Computed values

[Stillinger-Weber (force field)] ZnCd₃S₂Se₂ [Pm]: volume = 24.9 Å³/atom
[PBE+D3(BJ)] NbMo₂ReS₈ [Pm], freestanding sheet, 2 layers thick (remark: doubtful): electron affinity = 4.45 eV
[GGA-PBE] 2H-WSe₂, Bi on the W site, 1-in-8 replacement (remark: doubtful): net spin moment of the cell = 0.000 μB, largest spin moment on one atom = 0.000 μB
[PET-OMat-S (machine-learned potential)] TiNb₅Cr₂C₄ [Pm]: shear modulus (Hill average) = 98.14 GPa, Young's modulus (Hill average) = 254.9 GPa, highest zone-centre vibration of the computed cell = 653.9 cm⁻¹
[bond-order (force field)] ZnTe [F-43m]: bulk modulus = 58 GPa; vs experimental value: bulk modulus = 51 GPa (cubic ZnS type, mean cation polyhedral modulus, equals crystal's by symmetry)
[DFT-LDA] LiSrSb [Pnma]: formation energy = -1.03 eV/atom
[GGA-PBE] rock-salt CaO, (001) surface, t_film = 9.7 Å: electron affinity = 1.18 eV; vs experimental value: CaO (Fm-3m): electron affinity = 0.8 eV (approximate)
[GGA-PBEsol] KFe2S3 [Cmcm], Cl substituting for S (4-fold site), 1 in 12 (remark: doubtful): lattice constant a = 8.864 Å, lattice constant b = 10.89 Å, lattice constant c = 5.113 Å, mean distance from the doped site to its 4 nearest neighbours = 2.405 Å, change in volume per atom = 6.415 %
[r2SCAN meta-GGA] Ir₂Se₃ [Pbcn], Co on the Ir site, with 6.25% cobalt: theoretical gap between filled and empty levels = 0.147 eV
[r2SCAN meta-GGA] MgZnTe2 [R3m], neutral Te-on-Zn antisite (site 2 of 2), 32-atom cell, from the pure elements: formation energy = 2.74 eV
[GGA-PBEsol] Rb₂SbCl₆ [Fm3̄m], (111) surface, t_film = 17.5 Å: density of states within about 0.2 eV of the Fermi level = 0.374 states/eV per atom
[DFT-LDA] GaAlAs₂ [Pmc2₁], neutral missing Al atom, periodic cell with 32 atoms: theoretical widest gap near the Fermi level = 0.544 eV, theoretical gap between filled and empty levels = 0.000 eV
[GGA-PBEsol] tetragonal rutile VO₂, (001) surface, t_film = 4.2 Å: mean distance to the nearest neighbour = 1.801 Å, distance between the film's outermost nuclei = 2.709 Å, shortest distance between two atoms = 1.792 Å
[r2SCAN meta-GGA] Hf₂N₂O [I4/mmm], neutral missing Hf atom, periodic cell with 25 atoms: net spin moment of the cell = 4.002 μB
[GGA-PBEsol] Si4C3Ge [P-4m2], neutral F interstitial, 32-atom cell, from the pure elements: formation energy = -2.31 eV
[WC] WMo2 [Fmmm], (001) surface, 6.7 Å film (remark: doubtful: it includes the strain energy of another functional's geometry): surface energy = 3.19 J/m2
[HSE06@PBE] beta-Si₃N₄, neutral O in an interstitial position, periodic cell with 28 atoms: theoretical widest gap near the Fermi level = 5.199 eV, theoretical gap between filled and empty levels = 5.199 eV; vs experimental value: undoped Si3N4 (amorphous): band gap = 5.0 eV (298 K)
[GGA-PBEsol] Hf₂Ni₃Si₄ [Cmce], (110) surface, t_film = 7.2 Å: surface energy = 2.18 J/m2
[MACE-MPA-0+D3(BJ) (machine-learned potential)] Ba₂ZrHfO₆ [P4/mmm], neutral missing Ba atom, 30-atom cell, chemical potentials of the pure elements: formation energy = 8.47 eV
[GGA-PBEsol] BiSb₃ [R3m], (112̄0) surface, t_film = 8.8 Å (remark: doubtful: the gap is so narrow that the bands may be crossed or inverted): theoretical band gap = 0.08 eV
[revPBE+D3(BJ)] SnSiO₄ [C222₁], (110) surface, t_film = 10.5 Å: electron affinity = 6.06 eV
[HSEsol] alpha-quartz GeO₂ [P3₂21], (0001) surface, t_film = 5.7 Å: theoretical band gap = 3.81 eV; vs experimental value: bulk GeO2 (hexagonal, quartz type, P3121): band gap = 6.6 eV
[MACE-MPA-0+D3(BJ) (machine-learned potential)] Li₈SrCaB₄O₁₂ [P2/m]: volume = 10.3 Å³/atom
[MACE-MPA-0 (machine-learned potential)] Zn₃BN₃ [P4/mmm]: volume = 10.9 Å³/atom